Relaxed structures from a DFT study of these cases:
- a 2-atom Nb cluster on hydroxylated monoclinic HfO2(-111), with 2.3 terminal OH and 2.3 bridging OH per nm²
- a single Nb adatom on hydroxylated monoclinic HfO2(-111), with 2.3 terminal OH and 2.3 bridging OH per nm²
- a 3-atom Nb cluster on hydroxylated monoclinic HfO2(-111), with 2.3 terminal OH and 2.3 bridging OH per nm²
- a 4-atom Nb cluster on hydroxylated monoclinic HfO2(-111), with 2.3 terminal OH and 2.3 bridging OH per nm²
- a 5-atom Nb cluster on hydroxylated monoclinic HfO2(-111), with 2.3 terminal OH and 2.3 bridging OH per nm²
- a 6-atom Nb cluster on hydroxylated monoclinic HfO2(-111), with 2.3 terminal OH and 2.3 bridging OH per nm²

They can include metastable forms and reference structures, such as a clean host or a free molecule. Learned potentials proposed many of the starting structures, and made any amorphous part.

A slab (H12Hf36NbO78, net moment 1 μB), relaxed in r2SCAN+rVV10 with the first 45 atoms held:
127
Lattice="11.8704 0 0 -4.9449 11.0328 0 0 0 29.8" pbc="T T F"
H 5.752 0.768 2.002
H 0.146 4.445 2.002
H 6.412 8.123 2.002
O 6.536 0.736 2.554
O 0.931 4.414 2.554
O 7.197 8.091 2.554
H 7.313 2.318 2.788
H 1.708 5.995 2.788
H -3.897 9.673 2.788
O 7.826 3.063 3.194
O 2.221 6.74 3.194
O -3.384 10.418 3.194
O 10.59 0.437 3.717
O 4.985 4.115 3.717
O -0.62 7.792 3.717
O 4.18 0.523 3.891
O -1.425 4.201 3.891
O 4.84 7.878 3.891
O 1.743 1.993 4.308
Hf 9.5 2.306 4.263
O 8.008 5.67 4.308
Hf 3.895 5.984 4.263
O 2.403 9.348 4.308
Hf -1.71 9.662 4.263
Hf 6.26 0.164 4.484
O 8.253 0.694 4.527
Hf 3.756 2.563 4.467
Hf 0.655 3.842 4.484
O 2.648 4.372 4.527
Hf -1.849 6.241 4.467
Hf 6.92 7.519 4.484
O -2.957 8.05 4.527
Hf 4.416 9.918 4.467
Hf 0.508 0.409 4.787
Hf 6.773 4.087 4.787
Hf 1.168 7.764 4.787
O 5.818 2.115 5.187
O 0.212 5.793 5.187
O 6.478 9.47 5.187
O -0.556 2.245 5.378
O 5.71 5.923 5.378
O 0.105 9.6 5.378
O 8.502 3.201 5.728
O 2.897 6.879 5.728
O -2.708 10.556 5.728
O 3.705 2.77 6.446
O -1.884 6.471 6.425
O 4.352 10.121 6.44
O 6.618 0.158 6.807
O 1.015 3.823 6.804
O 7.262 7.529 6.771
O 0.205 0.301 6.949
O 6.447 3.96 6.941
O 0.871 7.655 6.944
Hf 5.495 1.985 7.306
Hf -0.113 5.652 7.299
Hf 6.148 9.339 7.289
Hf 5.992 5.959 7.527
Hf 0.392 9.637 7.55
O 4.225 0.419 7.621
Hf -0.288 2.281 7.596
O -1.378 4.088 7.573
O 4.882 7.761 7.624
O 9.606 1.668 7.672
Hf 8.51 3.504 7.729
O 4.013 5.345 7.685
O -1.578 9.051 7.689
Hf 2.907 7.155 7.754
Hf -2.703 10.864 7.757
Hf 8.358 0.112 8.014
Hf 2.747 3.78 8.005
Hf -2.844 7.484 7.952
O 8.037 5.502 8.231
O 1.759 1.803 8.374
O 2.428 9.132 8.369
O 1.622 5.623 8.525
O -3.976 9.313 8.506
O 7.235 1.961 8.558
O -1.067 6.665 8.849
O 4.552 2.973 8.896
O 5.196 10.329 8.857
O -0.329 2.494 9.628
O 5.974 6.186 9.576
O 0.401 9.938 9.587
O 8.872 3.592 9.805
O 3.204 7.174 9.944
O -2.414 10.889 9.926
O -3.163 7.349 10.048
O 2.41 3.66 10.113
O 3.067 10.988 10.128
Hf 7.784 5.417 10.406
Hf 1.398 1.69 10.525
Hf 2.145 9.028 10.503
Hf 7.684 2.013 10.795
O -0.087 5.08 10.82
Hf 1.928 5.584 10.827
Hf -1.119 6.908 10.822
O 6.263 8.675 10.773
Hf -3.622 9.277 10.797
Hf 5.149 10.511 10.817
O 5.66 1.418 10.932
Hf 4.478 3.191 10.855
O 0.237 0.049 11.036
O 0.885 7.455 10.968
Hf -0.607 10.849 11.033
O 6.505 3.812 11.142
Hf 4.991 7.084 11.051
Hf -1.39 3.474 11.199
O 9.657 1.453 11.346
O -1.548 8.952 11.41
O 4.049 5.225 11.46
O 3.248 1.658 11.569
O 3.915 8.971 11.601
O -2.406 5.472 11.765
O 0.392 2.694 12.132
O 1.044 9.997 12.137
O 6.763 6.3 12.179
H 7.251 7.114 12.51
H 0.897 3.429 12.553
O 7.992 8.602 12.719
H 1.548 10.632 12.658
Nb 7.927 4.238 12.759
O 1.689 5.052 12.768
O 7.461 2.16 12.972
H -3.072 8.575 13.241
H 2.498 5.012 13.285
H 8.157 1.735 13.483

A slab (H12Hf36NbO78, net moment 3 μB), relaxed in r2SCAN+rVV10 with the first 45 atoms held:
127
Lattice="11.8704 0 0 -4.9449 11.0328 0 0 0 29.8" pbc="T T F"
H 5.752 0.768 2.002
H 0.146 4.445 2.002
H 6.412 8.123 2.002
O 6.536 0.736 2.554
O 0.931 4.414 2.554
O 7.197 8.091 2.554
H 7.313 2.318 2.788
H 1.708 5.995 2.788
H -3.897 9.673 2.788
O 7.826 3.063 3.194
O 2.221 6.74 3.194
O -3.384 10.418 3.194
O 10.59 0.437 3.717
O 4.985 4.115 3.717
O -0.62 7.792 3.717
O 4.18 0.523 3.891
O -1.425 4.201 3.891
O 4.84 7.878 3.891
O 1.743 1.993 4.308
Hf 9.5 2.306 4.263
O 8.008 5.67 4.308
Hf 3.895 5.984 4.263
O 2.403 9.348 4.308
Hf -1.71 9.662 4.263
Hf 6.26 0.164 4.484
O 8.253 0.694 4.527
Hf 3.756 2.563 4.467
Hf 0.655 3.842 4.484
O 2.648 4.372 4.527
Hf -1.849 6.241 4.467
Hf 6.92 7.519 4.484
O -2.957 8.05 4.527
Hf 4.416 9.918 4.467
Hf 0.508 0.409 4.787
Hf 6.773 4.087 4.787
Hf 1.168 7.764 4.787
O 5.818 2.115 5.187
O 0.212 5.793 5.187
O 6.478 9.47 5.187
O -0.556 2.245 5.378
O 5.71 5.923 5.378
O 0.105 9.6 5.378
O 8.502 3.201 5.728
O 2.897 6.879 5.728
O -2.708 10.556 5.728
O 3.703 2.77 6.429
O -1.91 6.454 6.434
O 4.369 10.133 6.44
O 6.614 0.145 6.794
O 1.004 3.832 6.778
O 7.283 7.515 6.799
O 0.205 0.292 6.947
O 6.469 3.975 6.939
O 0.861 7.661 6.943
Hf 5.496 1.977 7.294
Hf -0.117 5.657 7.29
Hf 6.151 9.335 7.297
Hf -0.27 2.281 7.542
Hf 6 5.959 7.545
O 4.217 0.418 7.613
O -1.385 4.083 7.604
O 4.89 7.769 7.598
Hf 0.389 9.636 7.578
O 9.627 1.665 7.689
O 4.03 5.367 7.686
Hf 2.906 7.181 7.748
O -1.597 9.043 7.708
Hf -2.698 10.864 7.747
Hf 8.511 3.479 7.754
Hf 8.352 0.107 8.003
Hf 2.754 3.807 7.968
Hf -2.845 7.463 8.008
O 1.765 1.818 8.335
O 2.454 9.15 8.349
O 8.028 5.459 8.352
O 7.23 1.942 8.512
O 1.63 5.645 8.486
O -3.983 9.309 8.555
O 4.556 3.006 8.84
O -1.077 6.644 8.843
O 5.21 10.315 8.884
O -0.29 2.53 9.575
O 5.999 6.267 9.583
O 0.436 9.93 9.582
O 8.811 3.506 9.918
O 3.212 7.212 9.92
O -2.437 10.941 9.906
O 2.428 3.706 10.047
O -3.212 7.308 10.114
O 3.085 11.023 10.11
Hf 1.459 1.719 10.501
Hf 7.751 5.35 10.496
Hf 2.102 9.035 10.505
O 0.006 5.031 10.733
O 5.616 1.46 10.843
Hf 7.592 1.927 10.843
Hf 4.507 3.272 10.795
Hf 1.991 5.612 10.798
Hf -1.106 6.803 10.82
Hf -3.598 9.329 10.764
Hf 5.148 10.574 10.838
O 0.244 0.106 11.016
O 6.522 3.799 10.997
O 0.904 7.427 10.975
O 6.306 8.772 10.963
Hf -0.66 10.973 11.021
Hf -1.265 3.447 11.053
Hf 5.004 7.156 11.05
O -1.506 8.855 11.113
O 9.679 1.56 11.438
O 4.07 5.286 11.428
O 3.246 1.794 11.509
O -2.347 5.281 11.587
O 3.915 9.017 11.574
O 0.418 2.711 12.112
O 6.689 6.343 12.128
O 1.006 9.958 12.17
H 0.936 3.466 12.502
H 7.265 6.996 12.557
H 1.502 10.694 12.601
O 1.708 5.002 12.719
O 7.348 1.314 12.767
O -3.397 8.818 12.843
Nb -1.228 9.255 13.132
H 8.157 1.275 13.285
H 2.494 4.961 13.27
H -4.037 9.154 13.476

A slab (H12Hf36NbO78, net moment 1 μB), relaxed in r2SCAN+rVV10 with the first 45 atoms held:
127
Lattice="11.8704 0 0 -4.9449 11.0328 0 0 0 29.8" pbc="T T F"
H 5.752 0.768 2.002
H 0.146 4.445 2.002
H 6.412 8.123 2.002
O 6.536 0.736 2.554
O 0.931 4.414 2.554
O 7.197 8.091 2.554
H 7.313 2.318 2.788
H 1.708 5.995 2.788
H -3.897 9.673 2.788
O 7.826 3.063 3.194
O 2.221 6.74 3.194
O -3.384 10.418 3.194
O 10.59 0.437 3.717
O 4.985 4.115 3.717
O -0.62 7.792 3.717
O 4.18 0.523 3.891
O -1.425 4.201 3.891
O 4.84 7.878 3.891
O 1.743 1.993 4.308
Hf 9.5 2.306 4.263
O 8.008 5.67 4.308
Hf 3.895 5.984 4.263
O 2.403 9.348 4.308
Hf -1.71 9.662 4.263
Hf 6.26 0.164 4.484
O 8.253 0.694 4.527
Hf 3.756 2.563 4.467
Hf 0.655 3.842 4.484
O 2.648 4.372 4.527
Hf -1.849 6.241 4.467
Hf 6.92 7.519 4.484
O -2.957 8.05 4.527
Hf 4.416 9.918 4.467
Hf 0.508 0.409 4.787
Hf 6.773 4.087 4.787
Hf 1.168 7.764 4.787
O 5.818 2.115 5.187
O 0.212 5.793 5.187
O 6.478 9.47 5.187
O -0.556 2.245 5.378
O 5.71 5.923 5.378
O 0.105 9.6 5.378
O 8.502 3.201 5.728
O 2.897 6.879 5.728
O -2.708 10.556 5.728
O 3.71 2.798 6.436
O -1.883 6.492 6.423
O 4.371 10.122 6.436
O 6.625 0.158 6.798
O 1.011 3.839 6.808
O 7.283 7.545 6.783
O 0.864 7.658 6.944
O 0.2 0.298 6.953
O 6.454 3.963 6.951
Hf 5.475 1.984 7.283
Hf -0.123 5.681 7.324
Hf 6.163 9.326 7.289
O 4.211 0.416 7.527
O -1.387 4.088 7.547
Hf 6.009 5.974 7.527
Hf 0.388 9.636 7.548
Hf -0.283 2.293 7.594
O 4.876 7.763 7.553
O 9.608 1.664 7.706
Hf 8.533 3.53 7.73
O 4.044 5.336 7.737
O -1.577 9.065 7.734
Hf -2.7 10.888 7.741
Hf 2.92 7.153 7.772
Hf 8.374 0.079 7.973
Hf 2.739 3.793 8.001
Hf -2.811 7.461 8.003
O 8.056 5.511 8.226
O 1.748 1.834 8.335
O 2.428 9.118 8.355
O 7.227 1.948 8.536
O 1.625 5.636 8.531
O -3.98 9.325 8.549
O 4.5 2.856 8.899
O -1.095 6.628 8.871
O 5.199 10.277 8.884
O -0.326 2.545 9.628
O 6.01 6.372 9.55
O 0.456 10.083 9.56
O 8.872 3.571 9.855
O -2.409 10.978 9.87
O 3.244 7.189 9.976
O 2.407 3.696 10.102
O -3.168 7.376 10.114
O 3.061 11.001 10.062
Hf 7.702 5.382 10.418
Hf 1.425 1.741 10.5
Hf 2.168 9.016 10.5
Hf 7.614 1.985 10.583
O 6.466 3.768 10.724
Hf -3.581 9.369 10.687
Hf 4.485 3.236 10.846
Hf 1.947 5.628 10.835
Hf 5.132 10.563 10.84
O -0.092 5.107 10.911
O 0.889 7.482 10.937
O 0.226 0.122 10.985
Hf -1.151 6.942 10.961
O 6.319 8.778 11.014
Hf -0.588 10.884 11.037
Hf 5.124 7.077 11.148
O 5.761 1.458 11.249
Hf -1.351 3.518 11.224
O -1.561 9.106 11.306
O 4.089 5.213 11.441
O 9.462 1.51 11.451
O 3.276 1.672 11.541
O 3.916 9.039 11.606
O 0.453 2.695 12.124
O 1.036 9.945 12.123
O 6.794 6.238 12.185
H 0.937 3.429 12.567
H 1.547 10.527 12.691
O 1.758 5.088 12.776
O -2.008 6.978 12.843
Nb 8.685 5.5 12.871
O -3.634 8.975 12.882
H -2.899 8.292 13.033
H 7.408 8.502 13.045
O 9.809 3.779 13.223
H 2.586 5.04 13.261
H 9.981 3.207 13.975

A slab (H12Hf36NbO78, net moment 3 μB), relaxed in PBEsol with the first 45 atoms held:
127
Lattice="11.8704 0 0 -4.9449 11.0328 0 0 0 29.8" pbc="T T F"
H 5.752 0.768 2.002
H 0.146 4.445 2.002
H 6.412 8.123 2.002
O 6.536 0.736 2.554
O 0.931 4.414 2.554
O 7.197 8.091 2.554
H 7.313 2.318 2.788
H 1.708 5.995 2.788
H -3.897 9.673 2.788
O 7.826 3.063 3.194
O 2.221 6.74 3.194
O -3.384 10.418 3.194
O 10.59 0.437 3.717
O 4.985 4.115 3.717
O -0.62 7.792 3.717
O 4.18 0.523 3.891
O -1.425 4.201 3.891
O 4.84 7.878 3.891
O 1.743 1.993 4.308
Hf 9.5 2.306 4.263
O 8.008 5.67 4.308
Hf 3.895 5.984 4.263
O 2.403 9.348 4.308
Hf -1.71 9.662 4.263
Hf 6.26 0.164 4.484
O 8.253 0.694 4.527
Hf 3.756 2.563 4.467
Hf 0.655 3.842 4.484
O 2.648 4.372 4.527
Hf -1.849 6.241 4.467
Hf 6.92 7.519 4.484
O -2.957 8.05 4.527
Hf 4.416 9.918 4.467
Hf 0.508 0.409 4.787
Hf 6.773 4.087 4.787
Hf 1.168 7.764 4.787
O 5.818 2.115 5.187
O 0.212 5.793 5.187
O 6.478 9.47 5.187
O -0.556 2.245 5.378
O 5.71 5.923 5.378
O 0.105 9.6 5.378
O 8.502 3.201 5.728
O 2.897 6.879 5.728
O -2.708 10.556 5.728
O 3.705 2.775 6.428
O -1.91 6.46 6.435
O 4.372 10.136 6.44
O 6.616 0.148 6.794
O 1.003 3.838 6.777
O 7.285 7.517 6.803
O 0.207 0.293 6.944
O 6.474 3.976 6.936
O 0.866 7.662 6.939
Hf 5.493 1.973 7.287
Hf -0.121 5.654 7.282
Hf 6.151 9.329 7.293
Hf -0.267 2.285 7.54
Hf 6.004 5.963 7.545
O 4.212 0.419 7.6
O -1.39 4.083 7.596
O 4.886 7.769 7.589
Hf 0.392 9.64 7.573
O 9.628 1.665 7.696
O 4.032 5.371 7.694
Hf 2.901 7.182 7.748
O -1.596 9.047 7.714
Hf -2.708 10.865 7.746
Hf 8.506 3.477 7.756
Hf 8.354 0.109 8.005
Hf 2.756 3.814 7.967
Hf -2.844 7.473 8.02
O 1.755 1.826 8.333
O 8.022 5.458 8.359
O 2.45 9.149 8.353
O 7.228 1.94 8.516
O 1.628 5.646 8.487
O -3.984 9.308 8.563
O 4.557 3.006 8.832
O -1.077 6.641 8.838
O 5.21 10.304 8.884
O -0.296 2.539 9.574
O 5.999 6.286 9.582
O 0.446 9.953 9.573
O 8.807 3.502 9.92
O 3.209 7.215 9.921
O -2.444 10.955 9.886
O 2.436 3.713 10.039
O -3.206 7.31 10.121
O 3.089 11.024 10.103
Hf 1.453 1.725 10.503
Hf 7.752 5.349 10.498
Hf 2.092 9.036 10.509
O 0.009 5.034 10.739
O 5.612 1.478 10.845
Hf 7.59 1.924 10.832
Hf 4.505 3.277 10.785
Hf 1.996 5.617 10.787
Hf -1.11 6.786 10.815
Hf -3.583 9.349 10.782
Hf 5.147 10.572 10.838
O 0.242 0.114 11.017
O 6.521 3.802 11.007
O 0.904 7.427 10.992
O 6.313 8.786 11.014
Hf -0.672 10.989 10.992
Hf -1.262 3.439 11.062
Hf 5.009 7.161 11.055
O -1.488 8.855 11.064
O 4.066 5.295 11.439
O 9.668 1.56 11.457
O 3.245 1.805 11.505
O -2.345 5.273 11.585
O 3.909 9.023 11.564
O 0.426 2.729 12.103
O 6.695 6.349 12.125
O 0.964 9.974 12.178
H 0.963 3.526 12.471
H 7.284 7.029 12.523
H 1.485 10.754 12.572
O 7.324 1.192 12.729
O 1.71 4.929 12.696
O -3.335 8.732 12.849
Nb -1.216 9.269 13.037
H 8.153 1.118 13.23
H 2.527 4.856 13.216
H -3.94 9.101 13.512

A slab (H12Hf36NbO78, net moment 3 μB), relaxed in rev-vdW-DF2 with the first 45 atoms held:
127
Lattice="11.8704 0 0 -4.9449 11.0328 0 0 0 29.8" pbc="T T F"
H 5.752 0.768 2.002
H 0.146 4.445 2.002
H 6.412 8.123 2.002
O 6.536 0.736 2.554
O 0.931 4.414 2.554
O 7.197 8.091 2.554
H 7.313 2.318 2.788
H 1.708 5.995 2.788
H -3.897 9.673 2.788
O 7.826 3.063 3.194
O 2.221 6.74 3.194
O -3.384 10.418 3.194
O 10.59 0.437 3.717
O 4.985 4.115 3.717
O -0.62 7.792 3.717
O 4.18 0.523 3.891
O -1.425 4.201 3.891
O 4.84 7.878 3.891
O 1.743 1.993 4.308
Hf 9.5 2.306 4.263
O 8.008 5.67 4.308
Hf 3.895 5.984 4.263
O 2.403 9.348 4.308
Hf -1.71 9.662 4.263
Hf 6.26 0.164 4.484
O 8.253 0.694 4.527
Hf 3.756 2.563 4.467
Hf 0.655 3.842 4.484
O 2.648 4.372 4.527
Hf -1.849 6.241 4.467
Hf 6.92 7.519 4.484
O -2.957 8.05 4.527
Hf 4.416 9.918 4.467
Hf 0.508 0.409 4.787
Hf 6.773 4.087 4.787
Hf 1.168 7.764 4.787
O 5.818 2.115 5.187
O 0.212 5.793 5.187
O 6.478 9.47 5.187
O -0.556 2.245 5.378
O 5.71 5.923 5.378
O 0.105 9.6 5.378
O 8.502 3.201 5.728
O 2.897 6.879 5.728
O -2.708 10.556 5.728
O 3.699 2.77 6.444
O -1.915 6.454 6.45
O 4.364 10.131 6.455
O 6.618 0.144 6.811
O 1.007 3.831 6.794
O 7.287 7.515 6.816
O 0.204 0.288 6.963
O 6.47 3.972 6.955
O 0.862 7.658 6.959
Hf 5.495 1.975 7.309
Hf -0.118 5.655 7.304
Hf 6.15 9.333 7.315
O 4.213 0.416 7.633
Hf -0.269 2.279 7.567
O -1.388 4.081 7.628
Hf 6.002 5.958 7.572
O 4.885 7.766 7.622
Hf 0.391 9.634 7.604
O 9.626 1.658 7.706
O 4.029 5.361 7.705
O -1.598 9.035 7.727
Hf 8.505 3.471 7.774
Hf 2.899 7.174 7.768
Hf -2.706 10.856 7.765
Hf 8.35 0.101 8.038
Hf 2.753 3.801 8.001
Hf -2.847 7.459 8.044
O 1.761 1.814 8.368
O 8.025 5.454 8.391
O 2.451 9.145 8.386
O 7.225 1.935 8.549
O 1.624 5.638 8.523
O -3.99 9.301 8.597
O 4.561 3.001 8.876
O -1.071 6.637 8.879
O 5.212 10.306 8.924
O -0.302 2.518 9.616
O 5.991 6.261 9.626
O 0.422 9.916 9.622
O -2.435 10.932 9.933
O 8.812 3.494 9.958
O 3.211 7.203 9.961
O 2.429 3.698 10.093
O -3.205 7.302 10.166
O 3.081 11.014 10.159
Hf 7.75 5.338 10.547
Hf 1.457 1.709 10.55
Hf 2.093 9.024 10.56
Hf 4.504 3.261 10.844
O 0.008 5.013 10.781
Hf -3.591 9.329 10.833
O 5.612 1.45 10.893
Hf 7.591 1.917 10.906
Hf 1.994 5.603 10.861
Hf -1.108 6.78 10.867
Hf 5.144 10.562 10.892
O 0.9 7.415 11.047
O 6.307 8.764 11.029
O 0.241 0.101 11.08
Hf -1.268 3.427 11.118
O 6.521 3.791 11.067
Hf 5.003 7.144 11.115
Hf -0.67 10.963 11.075
O -1.493 8.837 11.187
O 9.671 1.547 11.516
O 4.066 5.275 11.502
O 3.241 1.786 11.581
O 3.907 9.006 11.643
O -2.349 5.264 11.657
O 0.421 2.699 12.178
O 6.693 6.331 12.197
O 0.986 9.947 12.246
H 0.945 3.466 12.575
H 7.277 6.987 12.634
H 1.492 10.697 12.676
O 7.328 1.276 12.836
O 1.702 4.982 12.793
O -3.397 8.775 12.934
Nb -1.255 9.272 13.185
H 8.141 1.233 13.365
H 2.496 4.938 13.35
H -4.038 9.141 13.566

A slab (H12Hf36Nb2O78, net moment 2 μB), relaxed in r2SCAN+rVV10 with the first 45 atoms held:
128
Lattice="11.8704 0 0 -4.9449 11.0328 0 0 0 29.8" pbc="T T F"
H 5.752 0.768 2.002
H 0.146 4.445 2.002
H 6.412 8.123 2.002
O 6.536 0.736 2.554
O 0.931 4.414 2.554
O 7.197 8.091 2.554
H 7.313 2.318 2.788
H 1.708 5.995 2.788
H -3.897 9.673 2.788
O 7.826 3.063 3.194
O 2.221 6.74 3.194
O -3.384 10.418 3.194
O 10.59 0.437 3.717
O 4.985 4.115 3.717
O -0.62 7.792 3.717
O 4.18 0.523 3.891
O -1.425 4.201 3.891
O 4.84 7.878 3.891
O 1.743 1.993 4.308
Hf 9.5 2.306 4.263
O 8.008 5.67 4.308
Hf 3.895 5.984 4.263
O 2.403 9.348 4.308
Hf -1.71 9.662 4.263
Hf 6.26 0.164 4.484
O 8.253 0.694 4.527
Hf 3.756 2.563 4.467
Hf 0.655 3.842 4.484
O 2.648 4.372 4.527
Hf -1.849 6.241 4.467
Hf 6.92 7.519 4.484
O -2.957 8.05 4.527
Hf 4.416 9.918 4.467
Hf 0.508 0.409 4.787
Hf 6.773 4.087 4.787
Hf 1.168 7.764 4.787
O 5.818 2.115 5.187
O 0.212 5.793 5.187
O 6.478 9.47 5.187
O -0.556 2.245 5.378
O 5.71 5.923 5.378
O 0.105 9.6 5.378
O 8.502 3.201 5.728
O 2.897 6.879 5.728
O -2.708 10.556 5.728
O 3.691 2.763 6.437
O -1.901 6.447 6.435
O 4.358 10.11 6.428
O 6.602 0.151 6.778
O 1.01 3.838 6.806
O 7.274 7.498 6.792
O 0.209 0.3 6.935
O 6.464 3.974 6.941
O 0.86 7.651 6.942
Hf 5.487 1.975 7.292
Hf -0.116 5.664 7.307
Hf 6.152 9.327 7.292
Hf -0.272 2.278 7.545
O 4.223 0.407 7.641
O -1.379 4.091 7.627
Hf 5.992 5.949 7.579
O 4.896 7.763 7.624
Hf 0.397 9.629 7.557
O 9.622 1.686 7.658
Hf 8.506 3.496 7.75
O 4.011 5.356 7.673
Hf 2.916 7.191 7.746
O -1.583 9.033 7.693
Hf -2.702 10.842 7.749
Hf 8.357 0.125 7.958
Hf 2.756 3.798 7.994
Hf -2.854 7.464 7.989
O 8.038 5.47 8.346
O 2.437 9.159 8.32
O 1.766 1.788 8.356
O 7.225 1.955 8.498
O 1.648 5.659 8.537
O -3.982 9.3 8.511
O 5.226 10.387 8.823
O 4.536 2.986 8.851
O -1.076 6.663 8.853
O -0.3 2.506 9.584
O 5.951 6.102 9.616
O 0.422 9.897 9.602
O 8.789 3.506 9.915
O 3.261 7.293 9.921
O -2.436 10.869 9.922
O 3.085 11.03 10.034
O 2.384 3.646 10.093
O -3.213 7.313 10.089
Hf 1.47 1.688 10.498
Hf 7.697 5.32 10.503
Hf 2.182 9.075 10.525
O 5.59 1.332 10.756
Hf 7.574 1.897 10.817
Hf 4.487 3.175 10.809
O 0.004 5.078 10.755
Hf 2.037 5.648 10.773
Hf -1.172 6.865 10.828
O 6.188 8.746 10.774
Hf -3.666 9.252 10.812
Hf 5.198 10.662 10.779
O 0.855 7.474 10.887
O 0.257 0.099 11.036
Hf -1.268 3.496 11.026
Hf -0.652 10.806 11.011
O 6.501 3.714 11.051
Hf 4.984 7.109 11.157
O 4.023 5.147 11.328
O 9.649 1.597 11.429
O -1.585 8.909 11.382
O 3.244 1.649 11.575
O -2.36 5.308 11.572
O 3.917 9.335 11.7
O 0.4 2.713 12.111
O 6.728 6.339 12.094
O 0.888 9.968 12.252
H 7.219 7.078 12.534
H 0.877 3.426 12.57
H 1.45 10.715 12.62
O 7.289 1.147 12.705
O 7.955 8.668 12.741
O 1.543 5.43 12.825
Nb 1.28 7.722 13.039
H 8.076 1.11 13.256
H 2.362 5.405 13.344
H -3.122 8.636 13.282
Nb 3.365 8.292 13.41

A slab (H12Hf36Nb2O78), relaxed in r2SCAN+rVV10 with the first 45 atoms held:
128
Lattice="11.8704 0 0 -4.9449 11.0328 0 0 0 29.8" pbc="T T F"
H 5.752 0.768 2.002
H 0.146 4.445 2.002
H 6.412 8.123 2.002
O 6.536 0.736 2.554
O 0.931 4.414 2.554
O 7.197 8.091 2.554
H 7.313 2.318 2.788
H 1.708 5.995 2.788
H -3.897 9.673 2.788
O 7.826 3.063 3.194
O 2.221 6.74 3.194
O -3.384 10.418 3.194
O 10.59 0.437 3.717
O 4.985 4.115 3.717
O -0.62 7.792 3.717
O 4.18 0.523 3.891
O -1.425 4.201 3.891
O 4.84 7.878 3.891
O 1.743 1.993 4.308
Hf 9.5 2.306 4.263
O 8.008 5.67 4.308
Hf 3.895 5.984 4.263
O 2.403 9.348 4.308
Hf -1.71 9.662 4.263
Hf 6.26 0.164 4.484
O 8.253 0.694 4.527
Hf 3.756 2.563 4.467
Hf 0.655 3.842 4.484
O 2.648 4.372 4.527
Hf -1.849 6.241 4.467
Hf 6.92 7.519 4.484
O -2.957 8.05 4.527
Hf 4.416 9.918 4.467
Hf 0.508 0.409 4.787
Hf 6.773 4.087 4.787
Hf 1.168 7.764 4.787
O 5.818 2.115 5.187
O 0.212 5.793 5.187
O 6.478 9.47 5.187
O -0.556 2.245 5.378
O 5.71 5.923 5.378
O 0.105 9.6 5.378
O 8.502 3.201 5.728
O 2.897 6.879 5.728
O -2.708 10.556 5.728
O 3.699 2.786 6.44
O -1.904 6.457 6.426
O 4.377 10.143 6.425
O 6.609 0.171 6.783
O 1.02 3.824 6.797
O 7.282 7.497 6.794
O 0.215 0.308 6.944
O 6.466 3.979 6.939
O 0.859 7.652 6.954
Hf 5.483 1.986 7.295
Hf -0.109 5.654 7.29
Hf 6.162 9.332 7.292
Hf -0.264 2.287 7.547
O 4.209 0.419 7.579
O -1.386 4.079 7.564
Hf 5.992 5.958 7.553
O 4.889 7.768 7.588
Hf 0.39 9.652 7.582
O 9.635 1.693 7.693
O 4.017 5.357 7.674
Hf 2.906 7.168 7.734
O -1.569 9.025 7.733
Hf 8.51 3.504 7.751
Hf -2.691 10.846 7.757
Hf 8.365 0.141 7.956
Hf 2.754 3.804 8.016
Hf -2.843 7.455 7.99
O 2.467 9.172 8.279
O 1.775 1.792 8.376
O 8.015 5.471 8.363
O 7.224 1.965 8.514
O 1.632 5.627 8.525
O -3.962 9.309 8.503
O -1.123 6.531 8.84
O 5.216 10.355 8.831
O 4.542 2.999 8.878
O -0.246 2.636 9.589
O 5.96 6.209 9.597
O 0.447 10.049 9.576
O 8.812 3.513 9.911
O 3.278 7.223 9.874
O 8.063 0.014 10.047
O -2.369 10.893 9.975
O 2.419 3.722 10.128
O -3.173 7.338 10.1
Hf 2.185 9.059 10.371
Hf 1.49 1.696 10.501
Hf 7.725 5.356 10.51
O 0.852 7.515 10.498
O 6.287 8.757 10.746
Hf 7.592 1.928 10.804
Hf 4.482 3.261 10.839
Hf 1.998 5.749 10.798
Hf -1.131 6.847 10.813
Hf -3.606 9.285 10.808
Hf 5.173 10.581 10.787
O 0.251 0.105 10.945
O 5.597 1.441 10.861
O 6.517 3.785 11.032
O 0.073 5.093 11.037
Hf -1.27 3.473 11.066
Hf 5.018 7.176 11.072
Hf -0.61 10.911 11.148
O -1.419 8.876 11.332
O 9.676 1.594 11.416
O 3.993 5.27 11.48
O 3.962 9.042 11.519
O 3.239 1.74 11.584
O -2.364 5.282 11.553
O 1.254 9.976 12.025
O 0.381 2.599 12.136
O 6.703 6.407 12.108
H 7.24 7.136 12.515
H 1.727 10.753 12.479
O 7.364 1.165 12.706
O 1.85 6.74 12.694
O -3.799 8.705 12.713
H 0.873 3.031 12.839
Nb -0.015 8.515 13.101
H 8.17 1.116 13.229
H -2.989 8.647 13.262
H 2.42 6.433 13.407
Nb -0.78 9.832 14.629
